Al in Fm-3m, adsorbed atomic O on the (111) surface, unreconstructed, with the B step (close-packed, with a triangular microfacet), on the vicinal (332) surface with terraces 13.1 Å wide, one O per 8.5 Å of step, with O at the step, in an fcc hollow, bonded to 2 Al of the step's edge and 1 Al of the terrace | PBEsol | height h above the ideal (unrelaxed) step edge: 0.76 Å | lateral offset from the unrelaxed step edge toward the lower terrace: -0.84 Å | closest O-Al contact: 1.85 Å